{"formula": "SnPt₃S₃Se₅", "sg": "Pm", "xc": "MS0", "remark": "doubtful: it includes the strain energy of another functional's geometry", "formation energy [eV per atom]": -0.39}
{"formula": "TiPt2Al4", "sg": "R-3m", "xc": "OFR2", "density of states within about 0.2 eV of the Fermi level [states/eV per atom]": 0.527, "spin polarisation near the Fermi level [%]": 62.87, "largest spin moment on one atom [μB]": 0.655}
{"formula": "ScVTa₂O₈", "sg": "P2", "case": "biaxially strained by +3% in the (001) plane", "xc": "DFT (LDA)", "density of states within about 0.4 eV of the Fermi level [states/eV per atom]": 0.318, "spin polarisation near the Fermi level [%]": 99.97, "largest spin moment on one atom [μB]": 1.723}
{"formula": "Zn₄SeTe₂S", "sg": "Cm", "xc": "Stillinger-Weber (force field)", "volume [Å³ per atom]": 24.9}
{"formula": "alpha-plutonium disilicide", "xc": "v2-sregTM", "remark": "not the ground state", "calculated band gap [eV]": 0.00}
{"formula": "Ni₂CuAl₄", "sg": "R3̄m", "xc": "DFT-PBEsol", "formation energy [eV per atom]": -0.26}
{"formula": "Pb2CdHgSe4", "sg": "I-42m", "xc": "HSEsol", "volume [Å³ per atom]": 33.2}
{"formula": "LiHg₂TlSe₄", "sg": "I4̄2m", "xc": "DFT-PBEsol", "lowest optical phonon at the zone centre (negative if imaginary) [cm⁻¹]": 25.31}